Calculated properties

Formula & Case & Method & Remark & Yttrium 3d core-electron binding energy minus its value at the same site in the defect-free lattice [eV] & Y 3d core-level binding energy shift relative to the average over Y sites in the perfect crystal [eV] \\
\hline
bixbyite Y₂O₃ & interstitial oxygen, charge -2, atom: Y with 7 O at 2.22 to 2.51 Å, 2.2 Å from the defect & PBEsol ΔSCF on r2SCAN geometries & such values missed their lab check, which had only other elements & -0.70 & -0.73 \\